Simulation summary

1. HfO2 (Pca21), holes: r²SCAN with spin–orbit coupling Seebeck coefficient α for a doping density of 1e+18/cm³ at 600 K 769 uV/K, Seebeck coefficient α for a doping density of 1e+19/cm³ at 600 K 571 uV/K, Seebeck coefficient α for a doping density of 1e+20/cm³ at 600 K 376 uV/K, Seebeck coefficient α for a doping density of 1e+21/cm³ at 600 K 200 uV/K
2. Na2ZrSe3 (C2/m), holes: HSE06 with spin–orbit coupling Seebeck coefficient α for a doping density of 1e+18/cm³ at 600 K 582 uV/K, Seebeck coefficient α for a doping density of 1e+19/cm³ at 600 K 386 uV/K, Seebeck coefficient α for a doping density of 1e+20/cm³ at 600 K 207 uV/K, Seebeck coefficient α for a doping density of 1e+21/cm³ at 600 K 90 uV/K
3. IrBaNaH₆ (F-43m, cubic), n-type carriers: r²SCAN with spin–orbit coupling Seebeck coefficient α for a doping density of 1e+18/cm³ at 600 K -628 uV/K, Seebeck coefficient α for a doping density of 1e+19/cm³ at 600 K -430 uV/K, Seebeck coefficient α for a doping density of 1e+20/cm³ at 600 K -238 uV/K, Seebeck coefficient α for a doping density of 1e+21/cm³ at 600 K -83 uV/K
4. Cu2SiSeS2 (Imm2), holes: HSE06 with spin–orbit coupling Seebeck coefficient α for a doping density of 1e+18/cm³ at 600 K 630 uV/K, Seebeck coefficient α for a doping density of 1e+19/cm³ at 600 K 432 uV/K, Seebeck coefficient α for a doping density of 1e+20/cm³ at 600 K 234 uV/K, Seebeck coefficient α for a doping density of 1e+21/cm³ at 600 K 65 uV/K